DFT-HSE06 predicts that RbInO2 [R-3m] has a calculated band gap of 3.62 eV.
DFT-HSE06 gives CaTaSbO6 [P312] a calculated band gap of 4.72 eV.
DFT-HSE06 predicts that LiTl3Cl6 [R-3] has a calculated band gap of 2.68 eV.
r²SCAN+rVV10 gives scandium oxyhydroxide [Pnma] a calculated band gap of 4.98 eV.
DFT-r2SCAN gives NaBa3TaO6 [R-3c] a calculated band gap of 3.90 eV.
DD-r²SCANH with spin-orbit coupling gives sodium pentafluoroantimonate(III) [P1] a calculated band gap of 8.18 eV.
DFT-HSE06 predicts that CsZnSb [P6_3/mmc] has a calculated band gap of 1.12 eV.
DFT-PBEsol gives CaIrInH6 [F-43m] a calculated band gap of 0.00 eV.